Calculated properties

crystal  symmetry  case  functional  remark  defect formation energy [eV]
tetragonal MgAgSn  I4/mmm  $\mathrm{V_{Sn}}$ (q = 0) center, 30-atom cell, chemical potentials of the pure elements  LDA  doubtful: it includes the strain energy of another functional's geometry  0.80
monoclinic Mg$_{6}$ZnGa  C2/m  $\mathrm{C_{i}}$ (q = 0) center, 32-atom cell, chemical potentials of the pure elements  PBEsol  -  0.84